Simulation summary

Calculations on Al2GaInSb4 in Amm2 with PBEsol yield a formation enthalpy of -0.10 eV per atom.

With r2SCAN+D3(BJ)+SOC, we obtain for B2Hf4InP in P-6m2 a formation enthalpy of -0.78 eV per atom.